Simulation summary

Rb2NaCeCl6 in Fm-3m was studied in DFT-HSE06, where its calculated E$_{gap}$ equals 4.72 eV.
Within DFT-HSE06, Li$_{6}$FeF$_{8}$ in Immm is found to have a calculated E$_{gap}$ of 4.19 eV.